DFT results

Formula; Case; Method; Remark; Core-level Ru 3d5/2 binding-energy shift (relative to the substrate's own line) [eV]; Initial-state part of the Ru 3d5/2 shift (relative to the substrate's own line) [eV]; Final-state (screening) part of the Ru 3d5/2 shift (relative to the substrate's own line) [eV]
bare RuAl(110); "surface Ru atom (bonded to 6 Al and 4 Ru, and to Si and Cl of the adsorbate; 0.2 Å above the adsorbate-free surface's top heavy atom; one of 2 alike) beside reacted SiMeCl3 (split into CH3Si (on Al and Ru) and 3 × Cl (on Al and Ru)), coverage 1.00 per nm²"; r2SCAN ΔSCF on r2SCAN+rVV10 geometries; "its lab check passed, but had no case like this; other products may be lower"; 0.45; 0.42; 0.03